Computed values

RPBE//r2SCAN+rVV10 gives the reaction Al(OCH3)2* + F* + CH3OH(g) → Al(OCH3)3* + HF(g) at a top Al atom (originally bonded to 3 O and 3 F) on surface-fluorinated α-Al2O3(0001), 15.3 F nm⁻² (1.37 nm² cell) (remark: not checked against measurements; a state may be metastable) a reaction energy of the ligand's uptake of 0.98 eV.

ωB97M-V//r2SCAN+rVV10 gives the reaction Zr(CF3COO)* + CF3COOH(g) → Zr(CF3COO)2* + H* (on O) at a top Zr atom (originally bonded to 6 O) on unmodified (-111) face of monoclinic-phase ZrO2 (1.33 nm² cell) (remark: not checked against measurements; a state may be metastable) a reaction energy of the ligand's uptake of -2.35 eV.

ωB97M-V//r2SCAN+rVV10 predicts that the reaction Hf(C2H5)* + F* + C2H6(g) → Hf(C2H5)2* + HF(g) at a top Hf atom (originally bonded to 5 F and 1 O) on a-HfO2 with an areal fluorine density of 6.7×10¹⁴ cm⁻² (1.19 nm² cell) (remark: not checked against measurements; a state may be metastable; one patch of a glass that a learned potential made; the surface is metastable, as it has a lower form) has a reaction energy of the ligand's uptake of 2.64 eV.

r2SCAN+rVV10 gives the reaction Zr* + F* + Hhfac(g) → Zr(hfac)* + HF(g) at a top Zr atom (originally bonded to 6 F) on β-ZrF4(100) slab (1.54 nm² cell) (remark: not checked against measurements) a reaction energy of the ligand's uptake of -0.70 eV.

rev-vdW-DF2//r2SCAN+rVV10 predicts that the reaction Ga* + F* + Sn(acac)2(g) → Ga(acac)* + SnF(acac)(g) at a top Ga atom (originally bonded to 6 F) on six-coordinated surface site of GaF3(01-12) (2.01 nm² cell) (remark: not checked against measurements) has a reaction energy of the ligand's uptake of -1.28 eV.

rev-vdW-DF2//r2SCAN+rVV10 gives the reaction Ti* + CH3COOH(g) → Ti(CH3COO)* + H* (on O) at a top Ti atom (originally bonded to 5 O) on bare r-TiO2(110) (r = rutile) (1.15 nm² cell) (remark: not checked against measurements; sensitive to the slab's thickness) a reaction energy of the ligand's uptake of -1.96 eV.

r2SCAN+rVV10 gives the reaction Al(PMe3)* + PMe3(g) → Al(PMe3)2* at a top Al atom (originally bonded to 5 F) on a-AlF3 (1.39 nm² cell) (remark: not checked against measurements; a state may be metastable; one site of one small amorphous model) a reaction energy of the ligand's uptake of -1.16 eV.

HSE06-D3(BJ)//r2SCAN+rVV10 predicts that the reaction Hf* + F* + SiBr4(g) → HfBr* + SiFBr3(g) at the added Hf atom (originally bonded to 6 F) on HfF4(100) with one added HfF4 unit (1.52 nm² cell) (remark: not checked against measurements) has a reaction energy of the ligand's uptake of -0.25 eV.

HSE06-D3(BJ)//r2SCAN+rVV10 predicts that the reaction In(OCH3)2* + F* + Si(CH3)3(OCH3)(g) → In(OCH3)3* + SiF(CH3)3(g) at a top In atom (originally bonded to 6 F) on InF3(01-12) (1.17 nm² cell) (remark: not checked against measurements) has a reaction energy of the ligand's uptake of -0.22 eV.

HSE06-D3(BJ)//r2SCAN+rVV10 gives the reaction Hf(OCH3)3* + F* + CH3OH(g) → Hf(OCH3)4* + HF(g) at a top Hf atom (originally bonded to 6 F) on HfF4(100) (1.52 nm² cell) (remark: not checked against measurements; a state may be metastable) a reaction energy of the ligand's uptake of 0.53 eV.

ωB97M-V//r2SCAN+rVV10 gives the reaction MgI* + Cl* + HI(g) → MgI2* + HCl(g) at a top Mg atom (originally bonded to 5 Cl) on MgCl2(10-14) (1.56 nm² cell) (remark: not checked against measurements) a reaction energy of the ligand's uptake of 0.11 eV.

rev-vdW-DF2//r2SCAN+rVV10 predicts that the reaction Ni(PMe3)* + PMe3(g) → Ni(PMe3)2* at a top Ni atom (originally bonded to 5 Cl) on NiCl2(10-14) (1.44 nm² cell) (remark: not checked against measurements; another spin state is close in energy; its electronic state is in doubt) has a reaction energy of the ligand's uptake of -0.92 eV.